Simulation summary

- Föppl-structure dilithium peroxide, -0.75% isotropic strain within the (0001) plane: GGA-PBEsol (remark: doubtful) harmonic average of the effective mass of holes over crystal directions 2.883 mₑ